Simulation summary

MACE-MPA-0 (machine-learned potential) predicts that BaAlBSnO6 in R3 has a volume of 15 Å3/atom.
hybrid DFT (HSE06) gives TaNb in Cmme a volume of 18 Å3/atom.